Compound; Symmetry; System; lab value; Functional; Remark; Calculated bandgap energy [eV]
Rb2GeBr2I2; I4/mmm; -; -; HSE06; -; 1.75
Hf3PtS2Se6; P2/m; -0.5% uniaxial strain along [010]; -; rev-vdW-DF2; doubtful: the gap is so narrow that the bands may be crossed or inverted; 0.14
Li3Mg; I4/mmm; -; -; r2SCAN; -; 0.00
TiSnS2Se2; Cm; -0.8% uniaxial strain along [010]; -; r2SCAN; -; 0.00
Se3S; C2; C2 order with 50% unlike pairs; -; B1WC; -; 2.38
Hf2InC MAX phase; P63/mmc; -; band gap = 0 eV (211 MAX phase, a metal, no gap); HSE06; -; 0.00
Sn2ZrSeTe5; P3m1; -; -; r²SCAN+D3(BJ); -; 0.00
TaNbS4; R3m; -; -; LDA; -; 0.00